- zinc-blende InP (F-43m), Ni migration by the interstitial mechanism, path: the lowest for long-range travel, charge 0: DFT (r2SCAN) diffusion energy barrier 0.75 eV
- Ni2Si (Pnma), Ga migration by the interstitial mechanism, axes b < a < c: PBEsol on r²SCAN geometries (remark: not checked against measurements; a lower path may be missing) E_m along [010] 1.28 eV, 3D migration barrier 1.48 eV, transition-state solution energy of Ga, highest saddle, vs. elemental bulk Ga 4.89 eV, migration barrier for purely interstitial diffusion, without occupying a host lattice site 0.64 eV
- AlTa2C (No. 194), Sn_i diffusion: PBEsol on r²SCAN geometries (remark: not checked against measurements) barrier to migration parallel to the (001) plane 1.08 eV, upper limit on the migration energy for diffusion in all three dimensions 10.62 eV, transition-state solution energy of Sn, highest saddle, vs. elemental bulk Sn 3.69 eV
- diffusion of the interstitial O along the coincidence interface of Al3Sc(111) with two sheets of graphene, graphene strained by 1.8% and 1.8% to fit a 3:16 surface-cell match at 30° rotation: RPBE+D4 (remark: the same calculation in r2SCAN missed its lab check; an idealized interface) activation energy for migration along [10-1] 1.03 eV, activation energy for migration along [-12-1] 1.03 eV, excess migration barrier over bulk for the easiest direction 0.60 eV, migration barrier in the easiest direction minus the bulk's, plus the segregation energy -1.04 eV
- W2C (No. 162), scandium diffusion via vacancies, occupying the W lattice site, associated with a missing W atom: optB86b-vdW on r²SCAN geometries (remark: not checked against measurements; activation energies built on it missed their lab check) barrier to migration parallel to the (001) plane 3.10 eV, upper limit on the migration energy for diffusion in all three dimensions 3.27 eV, peak energy of the highest impurity–vacancy exchange step, measured from the most strongly bound impurity–vacancy pair 2.31 eV
- NbN (No. 187), rhenium diffusion via vacancies, occupying the Nb lattice site, associated with a missing Nb atom: optB86b-vdW on r²SCAN geometries (remark: not checked against measurements; activation energies built on it missed their lab check) E_m along [001] 3.12 eV, upper limit on the migration energy for diffusion in all three dimensions 3.31 eV, peak energy of the highest impurity–vacancy exchange step, measured from the most strongly bound impurity–vacancy pair 1.47 eV
- Hf (No. 194), palladium diffusion via vacancies, occupying the Hf lattice site, associated with a missing Hf atom: optB86b-vdW on r²SCAN geometries (remark: not checked against measurements) barrier to migration parallel to the (001) plane 0.73 eV, upper limit on the migration energy for diffusion in all three dimensions 0.80 eV, peak energy of the highest impurity–vacancy exchange step, measured from the most strongly bound impurity–vacancy pair 0.73 eV, impurity–vacancy binding energy (positive if attractive) 0.06 eV
- diffusion of the Sc self-interstitial along the Σ3 (112)[1-10] symmetric tilt grain boundary in L12 Al3Sc: DFT-PBEsol (remark: not checked against measurements; a path might leave an antisite behind; may depend on the cell's width) activation energy for migration along [11-1] 3.00 eV